crystal & space group & method & remark & formation energy [eV/atom] \\
\hline
CuIn₃Sb₂S₂ & P4̄m2, no. 115 & DFT-HSE06 & doubtful: it includes the strain energy of another functional's geometry & -0.3 \\